Relaxed structures from a DFT study of a Ga vacancy near the interface of SiO2 on GaN(1-100)

They can include metastable forms and reference structures, such as a clean host or a free molecule. Learned potentials proposed many of the starting structures, and made any amorphous part.

A periodic cell (Ga79H4N80O70Si35, charge -1), relaxed in r2SCAN:
268
Lattice="12.7344 0 0 0 10.3688 0 -0.7418 0.9081 25.2844" pbc="T T T"
N 10.912 4.921 0.448
Ga 1.381 2.804 0.642
N 4.583 4.843 0.618
Ga 1.386 8.05 0.603
N 1.462 10.033 0.576
N 7.721 4.611 0.688
N 1.409 4.754 0.66
Ga 10.931 7.91 0.662
Ga 7.75 8.008 0.698
N 10.846 9.859 0.652
Ga 4.601 2.882 0.775
Ga 4.554 8.066 0.802
N 4.624 10.017 0.823
Ga 7.774 2.696 0.91
N 7.698 9.966 0.889
Ga 12.48 0.272 1.445
Ga 9.373 5.333 1.538
Ga 12.476 5.399 1.463
Ga 6.186 5.42 1.644
Ga 2.971 5.479 1.583
N 9.332 7.307 1.646
N 12.564 7.377 1.59
Ga 9.363 0.207 1.707
Ga 2.973 0.293 1.673
N 12.684 2.136 1.668
N 2.999 2.242 1.67
N 2.925 7.423 1.666
N 6.16 7.365 1.683
Ga 6.163 0.274 1.819
N 9.258 2.08 1.84
N 6.112 2.214 1.813
Ga 12.506 2.832 3.408
N 2.975 4.814 3.431
N 9.35 4.776 3.434
N 12.513 4.792 3.362
Ga 12.533 8.015 3.413
N 12.523 9.971 3.369
Ga 9.376 2.826 3.532
Ga 2.963 2.855 3.486
N 6.157 4.801 3.492
Ga 2.94 8.031 3.49
Ga 6.163 8.004 3.514
Ga 9.352 7.97 3.466
N 9.352 9.916 3.536
N 2.963 9.989 3.489
Ga 6.158 2.85 3.589
N 6.152 9.954 3.602
Ga 1.342 0.259 4.35
Ga 1.354 5.432 4.332
Ga 10.951 5.421 4.341
Ga 7.778 0.234 4.441
Ga 10.965 0.225 4.367
Ga 4.54 0.253 4.44
N 1.371 2.213 4.399
N 10.968 2.183 4.427
Ga 4.55 5.446 4.389
Ga 7.773 5.422 4.385
N 1.36 7.384 4.413
N 4.541 7.393 4.421
N 7.758 7.366 4.428
N 10.963 7.368 4.394
N 4.54 2.208 4.452
N 7.759 2.191 4.478
Ga 1.367 2.842 6.219
Ga 10.945 2.833 6.237
N 1.368 4.799 6.198
N 4.56 4.801 6.238
N 7.761 4.791 6.241
N 10.94 4.79 6.208
Ga 1.371 8.025 6.24
Ga 10.958 8.014 6.225
N 1.369 9.979 6.209
N 10.952 9.967 6.228
Ga 4.554 2.846 6.263
Ga 7.763 2.838 6.281
Ga 4.546 8.024 6.256
Ga 7.758 8.015 6.252
N 4.546 9.974 6.268
N 7.758 9.965 6.278
Ga 2.953 5.439 7.132
Ga 6.164 5.433 7.146
Ga 9.359 5.426 7.149
Ga 12.52 5.432 7.142
Ga -0.205 10.61 7.149
N -0.211 2.196 7.166
N 2.956 2.201 7.153
N 6.156 2.2 7.175
N 9.358 2.196 7.193
N -0.196 7.384 7.206
N 2.954 7.391 7.203
N 6.146 7.384 7.17
N 9.367 7.378 7.159
Ga 2.947 10.615 7.151
Ga 6.15 10.612 7.153
Ga 9.364 10.609 7.151
Ga -0.223 2.84 8.981
Ga 2.961 2.841 8.966
Ga 6.163 2.845 8.993
Ga 9.345 2.838 9.021
N -0.219 4.797 8.995
N 2.955 4.8 8.974
N 6.169 4.798 8.995
N 9.354 4.789 9.001
Ga 6.142 8.021 9.001
Ga 9.371 8.021 8.981
N -0.204 9.969 8.993
N 2.955 9.975 8.99
N 6.143 9.971 8.985
N 9.353 9.976 8.993
Ga -0.18 8.021 9.05
Ga 2.955 8.03 9.051
N 1.371 2.181 9.866
N 4.564 2.189 9.872
N 10.935 2.203 9.949
Ga 4.557 5.445 9.873
Ga 7.768 5.411 9.93
Ga 10.931 5.416 9.947
Ga 1.37 5.458 9.907
N 7.764 7.363 9.861
Ga 1.379 10.585 9.933
Ga 4.549 10.598 9.904
Ga 7.737 10.628 9.87
Ga 10.947 10.612 9.907
N 7.741 2.215 9.956
N 4.548 7.395 9.983
N 10.953 7.37 9.952
N 1.401 7.403 10.082
Ga 1.377 2.872 11.639
Ga 7.772 8.038 11.642
Ga 4.551 2.85 11.664
N 1.36 4.835 11.722
N 4.561 4.807 11.681
N 4.53 9.963 11.73
N 7.721 9.983 11.675
N 10.948 9.956 11.728
Ga 7.715 2.838 11.812
Ga 10.942 2.851 11.78
N 7.786 4.78 11.797
N 10.907 4.799 11.805
Ga 4.573 8.028 11.843
Ga 10.956 8.007 11.769
N 1.385 9.936 11.762
Ga 1.409 8.015 12.01
N 2.951 2.23 12.526
N -0.162 2.149 12.62
N 9.338 2.151 12.649
N 6.25 7.338 12.612
Ga 9.324 10.587 12.593
N 6.09 2.144 12.723
Ga 2.983 5.416 12.653
Ga 6.147 5.382 12.651
N 9.32 7.424 12.651
Ga -0.203 10.547 12.695
Ga 6.133 10.549 12.664
Ga 2.959 10.617 12.721
Ga -0.215 5.369 12.754
Ga 9.342 5.442 12.806
N -0.244 7.323 12.91
N 3.1 7.37 13.112
H 9.363 2.426 13.633
Si 2.898 2.868 14.166
O 5.993 4.414 14.185
O 2.888 4.455 14.158
O 6.093 9.542 14.193
O 9.163 9.779 14.192
H 2.884 10.288 14.198
Si 0.038 2.76 14.252
Si 5.762 2.841 14.327
O -0.194 4.342 14.261
Si 6.371 7.969 14.257
Si 9.217 8.183 14.257
O -0.226 9.616 14.274
Si 12.15 8.075 14.515
O 9.461 5.027 14.582
O 1.512 2.307 14.793
O 4.278 2.36 14.827
Si 3.63 7.478 14.89
O 7.829 7.602 14.894
O 10.604 7.754 14.945
O 5.211 7.08 14.952
O 11.663 1.913 15.066
O 6.686 2.153 15.425
O 3.679 8.915 15.684
O 0.164 7.378 15.757
O 2.85 6.444 15.853
Si 9.362 4.707 16.155
O 7.898 4.144 16.517
Si 11.368 2.286 16.608
O 10.375 3.526 16.59
Si 7.273 2.705 16.822
O 8.254 1.488 17.146
O 9.639 5.874 17.233
O 0.026 2.725 17.285
Si 3.899 9.166 17.289
O 10.777 1.028 17.425
Si 0.096 7.595 17.377
Si 2.784 6.415 17.486
O 0.406 9.174 17.559
O 2.801 10.301 17.659
O 1.242 6.593 17.94
O 3.635 7.709 17.967
O 5.295 9.631 17.991
O 6.284 2.951 18.057
Si 9.359 1.079 18.211
O 3.409 5.091 18.163
O 11.478 7.309 18.192
Si 1.44 9.989 18.484
Si 10.12 6.539 18.622
Si 0.421 2.502 18.837
O 9.019 10.02 18.8
O 0.813 0.962 19.077
O 1.633 3.467 19.145
O 8.918 7.502 19.101
O 9.405 2.234 19.344
O 4.143 2.793 19.37
Si 3.102 4.017 19.352
Si 5.733 2.561 19.517
Si 5.631 9.848 19.595
O 1.83 8.99 19.665
O 6.05 1.019 19.834
O 11.936 2.913 19.786
Si 8.55 8.884 19.832
O 10.437 5.608 19.929
O 6.934 8.973 20.041
Si 10.577 2.382 20.464
O 4.304 9.56 20.501
O 6.381 3.433 20.721
O 3.153 4.662 20.82
Si 2.913 8.763 20.825
O 3.311 7.219 20.871
O 10.852 0.894 20.994
O 8.168 5.338 21.146
O 5.489 5.839 21.207
O 9.434 9.046 21.19
Si 9.771 5.096 21.336
O 10.077 3.51 21.493
Si 6.695 4.797 21.537
Si 3.893 5.891 21.523
O 12.08 8.972 21.742
Si 10.711 9.864 21.801
O 2.068 9.132 22.136
O 10.368 5.802 22.692
Si 0.585 9.285 22.783
O 3.486 5.816 23.096
O 0.32 10.876 23.09
O 6.686 4.673 23.154
O 10.518 10.296 23.328
O 2.642 0.86 23.827
O 8.221 11.027 23.807
O 8.277 6.586 23.901
O 5.433 11.054 23.876
Si 9.884 6.474 24.108
O 5.641 6.817 24.113
O 0.551 8.426 24.146
Si 1.108 1.285 24.243
Si 6.912 5.847 24.244
Si 9.776 1.006 24.263
O 10.237 2.51 24.316
O 0.866 2.858 24.338
O 10.419 7.968 24.328
Si 4.051 6.634 24.363
Si 6.874 1.155 24.532
Si 4.037 1.29 24.488
O 4.069 2.888 24.519
O 3.492 8.116 24.51
H 7.07 8.697 24.477
O 6.918 2.729 24.641
H 0.684 6.018 24.984

A periodic cell (Ga79H4N80O70Si35, charge -1), relaxed in r2SCAN:
268
Lattice="12.7344 0 0 0 10.3688 0 -0.7418 0.9081 25.2844" pbc="T T T"
Ga 10.16 2.741 0.163
N 10.762 4.646 0.337
Ga 1.383 2.788 0.632
N 1.369 4.737 0.646
N 4.537 4.913 0.637
Ga 10.932 7.891 0.649
Ga 1.39 8.023 0.601
N 10.929 9.833 0.633
N 1.531 10.008 0.567
Ga 7.746 8.088 0.675
Ga 4.605 2.981 0.807
N 7.661 4.704 0.757
Ga 4.57 8.116 0.787
N 4.692 10.076 0.786
N 7.798 10.095 0.932
Ga 12.414 5.322 1.434
Ga 12.561 0.224 1.48
Ga 9.248 5.357 1.534
Ga 2.939 5.498 1.592
Ga 6.184 5.463 1.647
N 9.333 7.333 1.629
N 12.543 7.303 1.57
Ga 3.033 0.3 1.669
N 12.664 2.112 1.684
N 2.967 2.249 1.685
N 2.93 7.442 1.659
N 6.163 7.435 1.682
Ga 9.469 0.183 1.77
Ga 6.213 0.343 1.825
N 9.908 2.028 1.875
N 5.961 2.213 1.85
N 12.498 4.76 3.346
Ga 12.527 2.797 3.443
N 2.968 4.816 3.434
N 9.352 4.779 3.426
Ga 12.534 7.974 3.404
N 12.552 9.936 3.377
Ga 9.415 2.836 3.497
Ga 2.979 2.856 3.504
N 6.146 4.836 3.506
Ga 2.952 8.035 3.489
Ga 6.169 8.026 3.513
Ga 9.361 7.957 3.469
N 2.997 9.993 3.485
Ga 6.188 2.891 3.553
N 9.389 9.901 3.57
N 6.178 9.971 3.602
Ga 1.348 5.42 4.326
Ga 10.949 5.403 4.342
Ga 1.374 0.244 4.356
Ga 7.799 0.234 4.441
Ga 10.998 0.218 4.39
Ga 4.571 0.272 4.439
N 1.39 2.198 4.419
N 7.807 2.197 4.415
Ga 7.77 5.427 4.383
Ga 4.547 5.455 4.395
N 10.97 7.349 4.397
N 1.367 7.372 4.407
N 4.546 7.402 4.423
N 7.766 7.37 4.427
N 4.56 2.225 4.462
N 10.995 2.173 4.469
Ga 1.381 2.834 6.233
Ga 7.785 2.833 6.246
N 1.369 4.791 6.196
N 4.561 4.805 6.245
N 7.769 4.786 6.236
N 10.946 4.784 6.214
Ga 1.379 8.015 6.238
Ga 10.968 8.002 6.228
N 1.386 9.969 6.213
N 10.973 9.954 6.242
Ga 10.958 2.829 6.262
Ga 4.568 2.851 6.267
Ga 4.555 8.026 6.256
Ga 7.768 8.016 6.25
N 4.561 9.977 6.267
N 7.774 9.969 6.278
Ga -0.208 5.425 7.147
Ga 2.956 5.436 7.134
Ga 6.172 5.431 7.142
Ga 9.363 5.421 7.149
N -0.194 2.187 7.182
N 2.971 2.197 7.161
N 6.182 2.201 7.159
N 9.363 2.19 7.192
N -0.186 7.376 7.21
N 2.961 7.388 7.203
N 6.156 7.383 7.168
N 9.374 7.373 7.16
Ga -0.186 10.601 7.16
Ga 2.964 10.611 7.154
Ga 6.164 10.612 7.152
Ga 9.38 10.603 7.155
Ga -0.212 2.833 8.992
Ga 2.971 2.837 8.971
Ga 6.178 2.841 8.983
Ga 9.349 2.832 9.021
N -0.213 4.79 8.999
N 2.958 4.795 8.976
N 6.176 4.794 8.992
N 9.359 4.783 9.001
Ga 6.149 8.018 8.999
Ga 9.379 8.015 8.983
N -0.192 9.961 9.001
N 2.965 9.97 8.993
N 6.154 9.968 8.984
N 9.363 9.97 8.997
Ga -0.171 8.014 9.055
Ga 2.963 8.025 9.052
N 1.382 2.174 9.872
N 4.579 2.184 9.869
Ga 4.564 5.44 9.871
Ga 7.773 5.406 9.929
Ga 10.936 5.41 9.949
Ga 1.376 5.453 9.91
N 7.771 7.359 9.862
Ga 1.39 10.578 9.939
Ga 4.559 10.593 9.904
Ga 7.746 10.623 9.872
Ga 10.956 10.606 9.911
N 7.748 2.209 9.957
N 10.94 2.197 9.95
N 4.556 7.39 9.983
N 10.96 7.364 9.955
N 1.409 7.397 10.087
Ga 1.384 2.867 11.642
Ga 7.777 8.032 11.643
Ga 4.559 2.844 11.662
N 1.363 4.829 11.725
N 4.565 4.801 11.68
N 4.536 9.957 11.731
N 7.727 9.978 11.678
N 10.955 9.95 11.733
Ga 7.718 2.832 11.812
Ga 10.945 2.845 11.781
N 7.787 4.774 11.794
N 10.91 4.793 11.808
Ga 4.578 8.022 11.845
Ga 10.962 8.001 11.773
N 1.393 9.929 11.769
Ga 1.415 8.008 12.016
N 2.957 2.225 12.526
N -0.157 2.143 12.619
N 9.341 2.146 12.65
N 6.254 7.332 12.615
Ga 9.33 10.581 12.596
N 6.094 2.137 12.725
Ga 2.987 5.409 12.653
Ga 6.151 5.375 12.651
N 9.324 7.418 12.653
Ga -0.197 10.54 12.7
Ga 6.138 10.543 12.667
Ga 2.968 10.611 12.724
Ga -0.212 5.364 12.755
Ga 9.341 5.435 12.803
N -0.239 7.317 12.917
N 3.104 7.36 13.117
H 9.366 2.423 13.633
Si 0.038 2.756 14.249
Si 2.898 2.862 14.167
O 2.887 4.449 14.159
O 5.995 4.408 14.186
O 6.096 9.536 14.196
O 9.169 9.772 14.196
H 2.897 10.285 14.203
Si 5.761 2.835 14.327
O -0.196 4.337 14.264
Si 6.374 7.963 14.26
Si 9.221 8.176 14.259
O -0.221 9.608 14.282
Si 12.153 8.067 14.523
O 9.43 5.01 14.578
O 1.511 2.301 14.792
O 4.277 2.356 14.829
Si 3.632 7.462 14.897
O 7.832 7.598 14.897
O 10.606 7.744 14.948
O 5.215 7.073 14.958
O 11.652 1.91 15.052
O 6.677 2.143 15.429
O 3.673 8.903 15.685
O 0.162 7.371 15.771
O 2.859 6.428 15.867
Si 9.334 4.695 16.151
O 7.876 4.129 16.534
Si 11.349 2.281 16.592
O 10.35 3.516 16.583
Si 7.25 2.688 16.834
O 8.225 1.463 17.156
O 9.611 5.872 17.219
O 0.006 2.724 17.267
Si 3.886 9.157 17.29
O 10.761 1.017 17.403
Si 0.087 7.571 17.393
Si 2.784 6.403 17.501
O 0.382 9.151 17.592
O 2.783 10.288 17.656
O 1.24 6.575 17.95
O 3.619 7.707 17.977
O 5.285 9.614 17.993
O 6.26 2.933 18.068
Si 9.349 1.06 18.2
O 3.417 5.092 18.197
O 11.474 7.256 18.209
Si 1.426 9.985 18.49
Si 10.096 6.509 18.618
Si 0.406 2.507 18.817
O 9.033 9.999 18.797
O 0.797 0.968 19.061
O 1.612 3.479 19.117
O 8.916 7.488 19.119
O 9.397 2.215 19.332
O 4.107 2.764 19.367
Si 3.083 4.004 19.367
Si 5.697 2.532 19.523
Si 5.628 9.819 19.596
O 1.821 9.011 19.689
O 6.026 0.993 19.833
O 11.922 2.926 19.767
Si 8.557 8.875 19.838
O 10.361 5.546 19.913
O 6.943 8.964 20.043
Si 10.575 2.367 20.441
O 4.314 9.511 20.513
O 6.321 3.384 20.747
O 3.292 7.166 20.807
Si 2.918 8.719 20.82
O 3.116 4.614 20.851
O 10.887 0.879 20.953
O 8.099 5.257 21.198
O 9.45 9.05 21.195
Si 9.706 5.045 21.325
O 5.437 5.784 21.285
O 10.054 3.464 21.495
Si 3.834 5.864 21.55
Si 6.624 4.721 21.612
O -0.629 8.961 21.737
Si 10.744 9.861 21.776
O 2.098 9.05 22.158
O 10.317 5.763 22.67
Si 0.613 9.244 22.786
O 3.359 5.874 23.104
O 0.414 10.841 23.089
O 6.593 4.51 23.223
O 10.586 10.337 23.299
O 2.759 0.932 23.796
O 8.175 6.448 23.845
O 8.304 11.17 23.845
O 5.648 1.21 23.985
Si 9.773 6.439 24.064
O 5.592 6.717 24.06
O 0.525 8.388 24.148
Si 1.199 1.27 24.232
Si 9.872 0.998 24.28
O 10.354 2.53 24.324
O 0.855 2.827 24.336
Si 6.826 5.71 24.334
O 10.323 7.902 24.339
Si 4.013 6.659 24.36
Si 4.11 1.476 24.506
O 3.957 3.066 24.51
O 3.529 8.172 24.494
H 7.001 8.769 24.451
Si 7.11 1.518 24.681
O 7.641 3.007 24.999
H 0.659 6.007 24.973

A periodic cell (Ga79H4N80O70Si35, charge +1), relaxed in r2SCAN:
268
Lattice="12.7344 0 0 0 10.3688 0 -0.7418 0.9081 25.2844" pbc="T T T"
O 10.171 1.843 0.009
N 10.947 5.056 0.368
N 7.747 4.55 0.65
N 4.581 4.789 0.607
Ga 1.396 8.015 0.617
N 1.448 10 0.622
Ga 1.414 2.787 0.663
N 1.423 4.726 0.657
Ga 7.7 7.937 0.686
Ga 10.933 7.891 0.677
N 10.852 9.826 0.724
Ga 7.706 2.629 0.785
Ga 4.594 2.835 0.753
Ga 4.541 8.013 0.811
N 4.587 9.965 0.846
N 7.619 9.893 0.92
N 9.41 1.89 1.376
Ga 12.507 0.209 1.53
Ga 9.375 5.331 1.476
Ga 12.507 5.397 1.453
Ga 2.987 5.441 1.591
Ga 6.185 5.358 1.623
N 9.316 7.298 1.633
N 12.56 7.361 1.598
Ga 2.964 0.248 1.707
N -0.021 2.096 1.689
N 3.006 2.199 1.684
N 6.143 7.299 1.686
N 2.917 7.381 1.682
N 6.126 2.164 1.788
Ga 9.278 10.375 1.767
Ga 6.106 0.225 1.85
N 9.38 4.709 3.341
N 12.533 4.762 3.34
Ga 9.467 2.776 3.368
Ga 12.552 2.81 3.425
N 2.988 4.774 3.431
Ga 12.541 7.965 3.434
N 12.537 9.925 3.404
Ga 2.991 2.822 3.499
N 6.168 4.752 3.469
Ga 6.162 7.946 3.517
Ga 9.348 7.898 3.483
Ga 2.947 7.989 3.507
N 2.966 9.947 3.512
Ga 6.173 2.811 3.56
N 6.145 9.901 3.618
N 9.349 9.859 3.569
N 7.851 2.143 4.324
Ga 1.373 5.399 4.34
Ga 10.964 5.372 4.322
Ga 1.36 0.215 4.386
Ga 10.974 0.175 4.384
N 10.979 2.136 4.357
N 1.394 2.172 4.402
N 4.571 2.163 4.441
Ga 4.566 5.404 4.39
Ga 7.789 5.359 4.352
N 1.364 7.347 4.421
N 4.546 7.348 4.424
N 7.763 7.303 4.417
N 10.962 7.318 4.388
Ga 4.542 0.207 4.465
Ga 7.766 0.183 4.452
Ga 1.375 2.814 6.233
Ga 7.801 2.792 6.204
Ga 10.943 2.795 6.206
N 7.779 4.74 6.196
N 10.945 4.748 6.175
N 1.374 4.764 6.192
N 4.571 4.762 6.228
Ga 10.961 7.971 6.233
N 1.375 9.942 6.225
N 10.958 9.928 6.222
Ga 4.57 2.812 6.259
Ga 1.377 7.986 6.257
Ga 4.553 7.983 6.266
Ga 7.763 7.968 6.251
N 4.549 9.934 6.278
N 7.762 9.926 6.269
N 2.969 2.166 7.141
N 6.196 2.165 7.12
N 12.519 2.164 7.139
Ga 2.964 5.406 7.133
Ga 6.182 5.391 7.133
Ga 9.365 5.386 7.137
Ga 12.522 5.397 7.14
N 9.37 7.338 7.148
N 9.366 2.156 7.151
N -0.196 7.348 7.201
N 6.157 7.342 7.161
N 2.961 7.356 7.201
Ga -0.202 10.576 7.159
Ga 2.956 10.581 7.166
Ga 6.158 10.575 7.156
Ga 9.368 10.569 7.151
Ga -0.228 2.814 8.973
Ga 2.965 2.817 8.967
Ga 6.182 2.816 8.966
Ga 9.346 2.809 9
N -0.22 4.769 8.982
N 2.959 4.771 8.964
N 6.18 4.767 8.975
N 9.358 4.758 8.979
Ga 6.149 7.988 9.001
Ga 9.374 7.988 8.982
N -0.203 9.941 8.99
N 2.958 9.947 8.994
N 6.149 9.94 8.976
N 9.357 9.945 8.98
Ga -0.178 7.991 9.057
Ga 2.96 8 9.058
N 4.578 2.164 9.846
N 1.369 2.159 9.852
N 7.747 2.189 9.935
N 10.932 2.18 9.93
Ga 1.373 5.434 9.902
Ga 4.566 5.418 9.866
Ga 7.776 5.383 9.93
Ga 10.929 5.391 9.948
N 7.769 7.335 9.855
N 10.954 7.344 9.946
Ga 1.38 10.564 9.932
Ga 4.558 10.575 9.899
Ga 7.743 10.602 9.867
Ga 10.945 10.589 9.905
N 4.556 7.368 9.973
N 1.403 7.38 10.075
Ga 1.366 2.856 11.636
Ga 7.775 8.016 11.641
Ga 4.556 2.831 11.653
N 1.361 4.817 11.711
N 4.561 4.786 11.668
N 4.532 9.942 11.721
N 10.947 9.939 11.717
N 7.722 9.962 11.662
Ga 7.714 2.82 11.804
Ga 10.934 2.837 11.773
N 7.791 4.761 11.794
N 10.903 4.784 11.803
Ga 4.576 8.004 11.842
Ga 10.956 7.99 11.769
N 1.384 9.919 11.758
Ga 1.413 7.996 12.016
N 2.948 2.209 12.507
N -0.176 2.138 12.617
N 9.334 2.133 12.634
Ga 6.147 5.364 12.646
N 6.25 7.32 12.607
N 9.321 7.415 12.647
Ga 9.324 10.57 12.586
N 6.09 2.126 12.709
Ga -0.214 5.365 12.746
Ga 2.985 5.399 12.655
Ga -0.209 10.542 12.688
Ga 6.141 10.535 12.658
Ga 2.963 10.607 12.692
Ga 9.343 5.436 12.825
N -0.244 7.319 12.902
N 3.1 7.36 13.1
H 9.362 2.399 13.622
Si 2.887 2.843 14.16
O -0.166 4.349 14.248
O 2.884 4.43 14.153
O 5.971 4.396 14.172
O 6.089 9.531 14.179
O 9.152 9.772 14.184
H 2.894 10.251 14.179
Si 0.022 2.762 14.252
Si 5.752 2.822 14.32
Si 6.372 7.959 14.255
Si 9.217 8.176 14.257
O -0.224 9.622 14.264
Si 12.153 8.08 14.51
O 9.475 5.11 14.617
O 1.495 2.272 14.767
O 4.269 2.323 14.806
O 5.205 7.079 14.948
Si 3.63 7.491 14.888
O 7.827 7.597 14.891
O 10.609 7.764 14.941
O 11.593 1.998 15.075
O 6.683 2.152 15.422
O 0.179 7.392 15.745
O 3.688 8.939 15.671
O 2.837 6.465 15.842
Si 9.334 4.818 16.2
O 7.884 4.181 16.483
Si 11.359 2.417 16.622
O 10.41 3.698 16.666
Si 7.281 2.737 16.801
O 8.305 1.557 17.126
O 0.067 2.814 17.221
O 9.472 6.012 17.297
Si 3.884 9.207 17.287
Si 0.097 7.625 17.362
O 10.801 1.171 17.489
Si 2.776 6.449 17.477
O 0.389 9.208 17.539
O 2.779 10.343 17.626
O 1.237 6.627 17.942
O 6.304 2.957 18.049
O 3.615 7.75 17.958
O 5.261 9.671 18.03
O 3.43 5.136 18.145
O 11.467 7.334 18.149
Si 9.368 1.193 18.247
Si 1.414 10.048 18.451
Si 10.095 6.649 18.651
Si 0.433 2.582 18.777
O 9.002 10.156 18.875
O 0.787 1.032 19.028
O 1.65 3.52 19.124
O 4.145 2.82 19.331
Si 3.12 4.054 19.319
O 9.052 7.676 19.338
O 9.381 2.37 19.369
Si 5.728 2.588 19.499
O 1.8 9.059 19.649
Si 5.589 9.887 19.635
O 11.941 3.067 19.693
O 6.015 1.056 19.877
O 10.441 5.637 19.895
Si 8.54 9.07 19.963
O 6.911 9.039 20.088
Si 10.617 2.526 20.415
O 4.255 9.597 20.545
O 6.37 3.482 20.696
O 3.188 4.685 20.794
Si 2.852 8.792 20.823
O 10.972 1.035 20.899
O 3.282 7.253 20.888
O 8.175 5.378 21.131
O 5.499 5.895 21.249
Si 9.781 5.172 21.303
O 9.277 9.442 21.387
O 10.15 3.599 21.534
Si 6.702 4.831 21.511
Si 3.89 5.922 21.507
O 11.831 9.099 21.946
Si 10.626 10.208 21.92
O 1.923 9.089 22.113
O 10.364 5.936 22.646
Si 0.479 9.276 22.819
O 6.751 4.665 23.138
O 3.474 5.797 23.083
O 0.269 10.862 23.152
O 10.499 11.1 23.322
O 8.254 6.661 23.9
O 5.338 10.9 23.889
O 8.164 10.99 23.937
O 2.581 11.15 23.856
Si 9.87 6.641 24.024
O 5.627 6.79 24.132
Si 6.921 5.851 24.212
O 10.315 8.171 24.244
O 0.486 8.392 24.175
Si 1.074 1.252 24.285
O 0.792 2.821 24.366
Si 4.033 6.599 24.352
Si 3.976 1.212 24.5
Si 9.577 1.163 24.545
O 3.99 2.81 24.511
O 3.46 8.074 24.522
H 7.018 8.689 24.461
Si 6.74 1.051 24.554
O 6.687 2.63 24.561
H 0.711 5.974 24.976
